DFT results

Sc4Zr2Pd5Pt in C2/m / PBEsol (remark: doubtful: the cell and its end members may not have kept one structure) / enthalpy of mixing ΔH_mix from the Immm end members Sc2ZrPt3 and Sc2ZrPd3: 3.310 meV atom⁻¹